Calculated properties

diffusion of boron in bulk iridium was studied in DFT (PBEsol) (remark: the same calculation in r2SCAN missed its lab check), where its migration barrier of the interstitial B equals 2.50 eV.